Simulation summary

4H-silicon carbide, oxygen–hydrogen complex (O_C–H_i), 4H polytype, charge +1, on the C site with 4 Si at 1.88 to 1.90 Å, atom: O with 3 Si at 1.76 to 1.97 Å, part of the defect
functional: HSE06 ΔSCF on r²SCAN geometries
remark: such values missed their lab check
O 1s XPS chemical shift vs. O on the C site (q = +2): -1.31 eV

amorphous Ga-Zn oxide (Ga:Zn = 1:5), Zn atom (bonded to 4 O; 2.49 Å from the defect) at interstitial H (charge +1; as a hydroxyl; nearest metals Zn at 2.4 Å, Zn at 2.5 Å, Zn at 2.5 Å, Zn at 2.6 Å and Zn at 2.6 Å)
functional: HSE06 on r²SCAN geometries
remark: such values missed their lab check; a learned potential made the glass
⁶⁷Zn NQCC (C_Q): -22.2 MHz